First-principles data

According to rigid-ion Morse (force field), TiSnSi2O8 [Pmmm] (remark: doubtful: the cell and its end members may not have kept one structure) has a formation energy referenced to the Pmmm phases of TiSiO4 and SnSiO4 of 7.756 meV per atom.